DFT results

Task: estimate the RPBE result for a single Ir adatom on Pt(111) under 1.5% of biaxial compression (remark: not checked against measurements).
Answer: adatom migration barrier for hopping in the most favorable direction 0.271 eV

Q: What does r2SCAN give for an O atom (bonded to 1 In and 2 Zn; 2.88 Å from the defect) at an O vacancy with one H 3.4 Å away (charge -1; as H on metal; the missing O was bonded to 1 In, 1 Ga and 2 Zn; the metals nearest to the vacant site are In at 1.4 Å, In at 2.1 Å, In at 2.1 Å, Zn at 3.0 Å and Ga at 3.4 Å) in a-InGaZnO (In:Ga:Zn = 4:2:3) (remark: not checked against measurements; a learned potential made the glass; metals trap two of the electrons, and in HSE06 such forms are almost never as stable as charge +1; without the cell's charged background, about 0.2 eV higher per unit of positive charge; with the core hole its sign may differ)?
A: The initial-state chemical shift of the O 1s binding energy from its mean in the defect-free film is 0.06 eV and the initial-state chemical shift of the O 1s XPS binding energy from the same atom's defect-free value is -0.02 eV.

Task: estimate the r²SCAN+rVV10 result for a free-standing (001) slab of polar orthorhombic (Pca21) HfO2 with 6 cation layers (polar axis ∥ c, per 1×2 cell of 52 Å²: 2 OH⁻ on the positive face, 2 H⁺ on the negative face, 2 Lu-for-Hf substitutions, 1 O vacancy, with Lu in the surface cation layer at the negative end of the polarization) (remark: not checked against measurements).
Answer: ECN_av(Lu) 5.4

Q: What does HSE06-D3(BJ)//r²SCAN+rVV10 give for a neutral Te atom on Ge's site in clean Ge(001)-(2×1) (1.28 nm² supercell) (remark: r2SCAN+rVV10 missed its lab check; its electronic state is in doubt; may include the trapping of the dopant's carrier)?
A: The E_seg(9→3), inter-row site, negative = favourable is -0.87 eV, the ΔE(9→4) between dimer rows, negative when favorable is -0.58 eV and the energy of the atom in the sixth layer relative to the ninth layer is -0.26 eV.